{"formula": "Nb(PF6)F4", "sg": "P-1", "xc": "r²SCAN+rVV10", "energy above hull [meV/atom]": 36, "cohesive energy [eV/atom]": 4.66, "density [g/cm³]": 3.31}